Formula	Case	Functional	Remark	Stable charge state at the VBM of GaN [e]	Stable charge q at the GaN conduction-band edge Fermi level position [e]
an N vacancy with added H near the interface of Si3N4 on the polar faces of GaN	5.1 Å into the amorphous Si3N4 from interface 1, the Ga face, (0001), of GaN against Si3N4	hybrid DFT (HSE06)	one site in one model; shallow levels aren't counted; the passivant doesn't stay bonded at the defect; includes a wider rearrangement of the stack; its rebonding leaves an atom further out short of a bond; its depth differs with its charge	2	0.00
V_N–Cl pair near the SiO2/GaN heterointerface on the polar faces	1.3 Å into the GaN from interface 1, the Ga face, (0001), of GaN against SiO2	TASK	one site in one model; shallow levels aren't counted	2	0.00